DFT-r2SCAN gives Co5Pb [Cmmm] (spins ferromagnetic) (remark: doubtful: it relaxed to a cell whose proportions differ from the given one's by over 8%) a mean atomic volume of 13.1 A^3/atom.
MACE-MPA-0 (machine-learned potential) gives TaNb$_{11}$ [Immm, no. 71] a mean atomic volume of 18.3 A^3/atom.
PET-OMat-S (machine-learned potential) predicts that Ti$_{2}$HfVN$_{4}$ [R3m, no. 160] has an elastic stiffness c44 of 171.1 GPa, a ν (Hill average) of 0.257, a longitudinal wave speed c$_{L}$ in a polycrystal of 7.478 km s⁻¹, a transverse elastic wave velocity in the polycrystal of 4.278 km s⁻¹ and a Debye temperature from elastic constants of 657.7 K.
DFT (LDA) predicts that Ti$_{2}$SnPtS$_{8}$ [P3m1, no. 156] (-0.8% (0001) biaxial strain) (remark: doubtful: the gap is so narrow that the bands may be crossed or inverted) has a calculated min. direct gap of 0.390 eV.
DFT-r2SCAN gives Cs$_{3}$MnO$_{4}$ [I$\bar{4}$2m, no. 121] (keeping the Cs$_{3}$ReO$_{4}$ lattice) (remark: doubtful) a direction-averaged hole mass m$_{h}$ (harmonic mean) of 5.212 mₑ.
PET-OMat-S (machine-learned potential) gives Ti$_{4}$CrMoPt$_{2}$ [P4/mmm, no. 123] a modulus of rigidity (Hill average) of 57.74 GPa, a VRH Young's modulus of 155.9 GPa, an elastic stiffness c11 of 264.0 GPa, an elastic stiffness c12 of 125.9 GPa, an elastic stiffness c13 of 122.1 GPa and an elastic stiffness c33 of 289.8 GPa.
HSE06+D3(BJ) gives HoSCl [Pmmn, no. 59] (uniaxial [001] strain of +1.5%) (remark: doubtful: the run may have ended in a false, metastable or unconverged electronic or spin state) a calculated bandgap of 3.54 eV.
DFT-PBEsol gives KUF$_{6}$ [R$\bar{3}$, no. 148] a lowest zone-center optical phonon frequency (negative if imaginary) of 58.25 cm^-1.
DFT-HSE06 predicts that Gd$_{3}$Ag$_{3}$Si$_{2}$Ge [P$\bar{6}$2m, no. 189] has a mean atomic volume of 20.9 A^3/atom.
DFT-HSE06 predicts that Ag2CuPO4 [P1] (-0.8% uniaxial strain along [001]) has a first-shell Ag bond distance (max.) of 2.759 Å.
DFT-HSE06 predicts that Mg$_{2}$Pb$_{3}$Se$_{3}$S$_{2}$ [Imm2, no. 44] (uniaxial [100] strain of -0.75%) has a unit-cell edge length a of 4.020 Å, a b of 5.924 Å, a c of 20.86 Å, a ρ of 6.493 g/cm³, a mean nearest-neighbor separation of 2.767 Å and a shortest Pb nearest-neighbour distance of 2.830 Å.
DFT-PBEsol gives BAl3P3As [P3m1] a bulk modulus of 90 GPa.
r²SCAN+SOC predicts that Ru$_{2}$AgCu$_{3}$ [Amm2, no. 38] has a formation energy per atom of 0.46 eV atom⁻¹.
DFT-PBEsol gives FeRu$_{5}$Si$_{4}$ [P4/mmm, no. 123] (remark: not the ground state) a spin polarization around the Fermi energy of -6.04 %, a modulus of rigidity (Hill average) of 109.7 GPa, a VRH Young's modulus of 289.3 GPa, an elastic stiffness c11 of 476.1 GPa, an elastic stiffness c12 of 157.2 GPa and an elastic stiffness c13 of 170.8 GPa.
EV93 gives Nb3Co3Pt2 [Pmm2] a net magnetic moment μ of 0.44 μB per atom.
DFT (LDA) predicts that Fe$_{7}$Co [Pmmm, no. 47] has a net magnetic moment μ of 2.24 μB per atom.